Computed values

| crystal | symmetry | method | bulk resistivity times mean free path along the axis where the product is largest [×10⁻¹⁶ Ω m²] |
|---|---|---|---|
| Mg2CoAuN | P4/mmm, No. 123 | r2SCAN | 43.2 |
| La2Pd3AuZn4 | P-4m2, No. 115 | r2SCAN | 21.3 |